Th7Co4Si9 (space group P-6); r²SCAN; volume 20.4 Å³/atom
GeMo31O47N (space group P1); r2SCAN+U; volume 11.9 Å³/atom
Hf9ZrInGa3C6Sb (space group P3m1); GGA-PBEsol; volume 16.0 Å³/atom
BaNbSiN (space group P4/nmm); r²SCAN; volume 23.3 Å³/atom
MoSi7Se8S8 (space group P1); r2SCAN+rVV10; volume 25.4 Å³/atom
UPt6Ga (space group P4/mmm); r²SCAN; volume 16.4 Å³/atom
Ta4CN3 (space group P6_3/mmc); GGA-PBEsol; volume 10.7 Å³/atom
BaB2S (space group P4/mmm); r2SCAN+rVV10; volume 19.0 Å³/atom
PdSbO4 (space group I41md); r²SCAN; volume 11.6 Å³/atom
Y2NiCrO6 (space group P2_1/c); r2SCAN+U; volume 10.9 Å³/atom
MgCoGaO4 (space group Imma); r²SCAN; volume 9.6 Å³/atom
CsGeBr3 (space group P212121); HSE06+D3; volume 34.2 Å³/atom
Sc7VPd40Sn8 (space group I4/mmm); r²SCAN; volume 17.0 Å³/atom
Cu2B4O7 (space group I4_1cd); r2SCAN+U; volume 9.3 Å³/atom
NaSbO2 (space group C2/c); r²SCAN; volume 15.3 Å³/atom
Mn8Ga2Al7Sn (space group P4/nmm); r²SCAN; volume 15.0 Å³/atom